Formula, Space group, Case, Theory, Remark, Result
clean bixbyite In₂O₃(111) surface, -, "surface In atom (bonded to 5 O, and to Cl of the adsorbate; 1.0 Å below the adsorbate-free surface's top heavy atom; one of 2 alike) beside reacted SiMe3Cl (split into C3H9Si (on O) and Cl (on In)), surface concentration Γ = 0.56 nm⁻²", r²SCAN ΔSCF on r²SCAN+rVV10 geometries, "its lab check passed, but had no case like this; other products may be lower", indium 3d5/2 core-electron binding energy shift (ΔCEBE) from the same level in the substrate 0.21 eV; initial-state contribution to the In 3d5/2 core-level shift relative to the substrate peak 0.13 eV; core-hole screening contribution to the In 3d5/2 BE shift relative to the substrate signal 0.08 eV
Si–N bond cleavage by aqueous H₂PO₄⁻ in the silicon nitride cluster model Si(NHSiH₃)₂(OH)-NHSiH₃, -, "explicit solvation by 3 further H2O, 1 mol dm⁻³ etchant, by an associative mechanism", ωB97M-V/SMD//B3LYP-D4, this method missed its lab check; the change with temperature is unreliable; ωB97M-V's Si-N barriers are far below those from measured etch rates, "free energy of activation ΔG_act (80 °C, max. rise from reactants or any prior minimum) 64.9 kJ/mol; log10 k (Eyring, per bond, k in s⁻¹, 80 °C, 1 M etchant) 3.3; free energy of activation ΔG_act (160 °C, max. rise from reactants or any prior minimum) 81.7 kJ/mol; log10 k (Eyring, per bond, k in s⁻¹, 160 °C, 1 M etchant) 3.1"
"WO₂Cl₂ + SiCl₂ → WO₂(SiCl₃)Cl (insertion, gas phase)", -, -, ωB97M-V//ωB97X-D3(BJ), this method missed its lab check on transition metals' reaction enthalpies, "heat of reaction ΔH at 298 K -104.0 kJ/mol; ΔG_rxn (100 °C, 1 bar) -41.7 kJ/mol; ΔG_rxn (200 °C, 1 bar) -23.7 kJ/mol; ΔG_rxn (300 °C, 1 bar) -5.7 kJ/mol; ΔG_rxn (400 °C, 1 bar) 12.3 kJ/mol"
β-Si3N4(0001) with 6.0 NH2 and 6.0 NH per nm², -, "C atom (in C8H11O2Si; bonded to 2 C and Si) of the adsorbed product of the step N-H* + SiPh(OMe)3 → N-SiPh(OMe)2* + MeOH, coverage 0.67 per nm²", r²SCAN on r²SCAN+rVV10 geometries, the product may have lower forms, net Bader charge of the carbon atom in the ground state -0.64 e; atoms-in-molecules (AIM) charge on C with the core vacancy present and its charge counted -1.48 e; extra electrons in the adsorbate's Bader volumes with the core hole relative to the ground state (overestimate of charge transfer) 0.10
unsupported 5-cation-layer (110) slab cleaved from ferroelectric o-Hf₀.₅Zr₀.₅O₂ (Pca21), -, "polar axis along c, alternating Hf and Zr planes, clean surfaces", r²SCAN+rVV10, not checked against measurements, surface energy per unit area (mean of both faces) 2.08 J/m^2; E_rel (reference: bulk monoclinic P21/c) 994.2 meV per cation; total energy of the corresponding bulk phase relative to the bulk m-phase (P21/c) 39.3 meV per cation; vacuum-level difference ΔE_vac between the two sides (absolute value) 0.27 eV
L12 Ni₃Sn, -, r2SCAN-optimized geometry, r²SCAN + spin-orbit coupling + Boltzmann transport with a constant relaxation time, the same calculation in r2SCAN missed its lab check on Hall coefficients for a constant mean free path; the mean Hall coefficient's sign depends on the scattering that is assumed, weak-field ordinary Hall coefficient at 295 K -7.41 ×10⁻¹⁰ m³/C
3C-carborundum, No. 216, "Mn atom occupying a Si lattice site (Mn_Si), defect charge +1, spin moment 2 μB, concentration 1·10²⁰ cm⁻³, neglecting scattering by free electrons and holes", PBEsol (partly with r²SCAN force constants) + T-matrix and Boltzmann transport, "the same calculation in r2SCAN missed its lab check on dopants that give free carriers; the defect's scattering is probably a little low; leaves out scattering by the defect's spin or reorientation; may not be converged in the phonon mesh; from a small supercell, whose images affect the defect strongly", lattice thermal conductivity κL at 300 K for a boundary mean free path of 20 nm 29.7 W m-1 K-1; lattice thermal conductivity κL at 300 K for a boundary mean free path of 100 nm 66.6 W m-1 K-1; lattice thermal conductivity κL at 300 K for a boundary mean free path of 1000 nm 127 W m-1 K-1
the reaction Sc(CH3CH(CH2)CH3)Cl2* + H* → ScCl2* + CH3CH(CH3)CH3* on Al/Sc-terminated Al3Sc(111), -, -, RPBE//rev-vdW-DF2, "the saddle is only one stage's, and another may be higher; DFT didn't follow the whole path", ΔE‡ from the separately adsorbed reactants 0.75 eV
gas-phase ion-pair formation e⁻ + FeCp(SiH3)(CO) → FeCp(CO)⁺ + SiH3⁻ + e⁻, -, -, B2GP-PLYP-D3(BJ)//ωB97X-D3(BJ), not checked against measurements; spin-contaminated; a ground state's spin is unsure, 0 K thermochemical limit for the reaction 8.21 eV
clean (110) surface of tungsten, -, "hexanethiol adsorbed, surface cell area 1.13 nm²", r²SCAN+rVV10, -, "Δμz of the cell on adsorption, with z along the outward normal and positive meaning positive end outward 0.73 e Å; work function change ΔΦ on adsorption -1.18 eV; vibrational zero-point term in the adsorption energy 0.01 eV; ΔS_ads (harmonic, 250 °C, 1 bar) -208 J/(mol K)"
a-SiO₂ between two Mo(110) contacts (1.8 extra O/nm²), -, Si atom (bonded to 3 O at 1.66 to 1.72 Å and 1 Mo at 2.63 Å; 2.3 Å into the amorphous SiO2 from the electrode's outer plane) in a stack, PBEsol ΔSCF on r²SCAN geometries, "atoms' shifts narrowly missed their lab check; one small model of the interface; the stack has a lower, rebuilt form; the oxide's binding energies are probably too high", "Si 2p core-electron binding energy (CEBE) from the Fermi level, with one-line calibration to experiment 101.96 eV"
interstitial O in amorphous In-Ga-O with an In/Ga atomic ratio of 1/1, -, "at a site where it rests at charge 0 as a peroxide ion, with O bonded to Ga at 1.93 Å, and O bonded to Ga at 1.87 Å, Ga at 1.91 Å", DFT-HSE06, "a learned potential made the glass; not checked against measurements, and a related check on crystals missed; a single hole may be bound too weakly; one site in one model", U_eff -0.34 eV
F/Ag(111) (single adatom), -, -, transition-state theory on PBEsol with r²SCAN+rVV10's prefactor, the same calculation in r2SCAN+rVV10 missed its lab check on barriers, jump rate per path along the easiest diffusion direction at 25 °C 4.1e+10 s⁻¹; jump rate per path along the easiest diffusion direction at 100 °C 1e+11 s⁻¹
amorphous InGaZnO₄ cooled from the melt at 3 K/ps, -, "Ga atom (bonded to 4 O; 3.04 Å from the defect) at interstitial H (charge +1; as a hydroxyl; nearest metals Ga at 2.3 Å, Ga at 2.4 Å, In at 2.6 Å, Ga at 3.0 Å and Ga at 3.0 Å)", HSE06 on r²SCAN geometries, such values missed their lab check; a learned potential made the glass, quadrupole interaction constant C_Q of the ⁷¹Ga nucleus -16.4 MHz
bare Cu(111), -, "reaction [C4H9O3P]H* + HfCp(NMe2)3 → [C4H9O3P]Hf(C5H5)(NMe2)2* + HNMe2 (HfCp(NMe2)3 = (cyclopentadienyl)tris(dimethylamido)hafnium) at a full inhibitor layer of butylphosphonic acid (bound by BuPO3H2 → PC4H10O3* + ½ H2; 5.4 per nm²), less one molecule per cell,, 1.48 nm² cell, gas at 10 Pa", transition-state theory on rev-vdW-DF2//r²SCAN+rVV10, "not checked against measurements; from a constrained structure, not a true saddle; the reference layer relaxed to a lower form; with estimated vibrations", "Ea(from adsorbed state, 250 °C) in the Arrhenius rate law 2.02 eV; decadic logarithm of the rate coefficient in s⁻¹ for reaction out of the adsorbed state at 250 °C -6.7; decadic logarithm of the reverse reaction rate constant, k in s⁻¹, at 250 °C 11.2; log10 of the reaction probability at 250 °C -22.2"
the reaction Nb(CH2)(CH3)2Cl2* → Nb(CH3)2Cl2* + CH2* on Si-terminated NbSi2(10-12), -, -, rev-vdW-DF2, "the barrier may be far too high, as the path may not begin at the reactant's lowest pose", "transition-state Nb–C bond length for the bond being broken 3.78 Å; ν‡ (magnitude of the imaginary frequency, fixed slab) 89 cm⁻¹; net Bader charge on the adsorbate in the activated complex -1.70 e; E_ZPE(TS) − E_ZPE(IS) 0.00 eV"